compound  system  theory  remark  mean out-of-plane polar cation-anion offset in the bulk [Å]
a shorted capacitor of wurtzite Al0.86Sc0.14N (0001) between Al(111) electrodes  8 cation planes thick, ordered alloy with zigzag chains of the rarer cation, fcc Al strained to fit the film, abrupt single-domain model  r2SCAN+rVV10  not checked against measurements  0.56